tetragonal TiNiAl2 (#123)
functional: TM
theoretical E_gap: 0.00 eV

triclinic Sn2PbGe3Te6 (#1)
functional: DFT (PBEsol)
polycrystalline transverse sound velocity: 1.871 km/s
ΘD (elastic): 200.9 K